First-principles data

An In atom (with a share of the trapped electrons; neighbours O at 2.04, 2.18, 2.23, 2.34 and 2.59 Å; nearest metal Zn at 2.65 Å; 2.31 Å from the defect) at an O vacancy (charge 0; the missing O was bonded to 1 In, 1 Ga and 2 Zn; nearest metals Zn at 1.4 Å, Zn at 1.7 Å, In at 2.3 Å, Ga at 2.7 Å and Ga at 3.1 Å) in amorphous InGaZnO4 (cooled at 3 K/ps) was studied in r2SCAN (remark: such values missed their lab check, which had only other elements; a learned potential made the glass; includes a lasting rearrangement of the glass; the sign means little, as η is near 1), where its QCC C_Q for In-115 equals 365 MHz and its quadrupole asymmetry parameter η equals 0.93.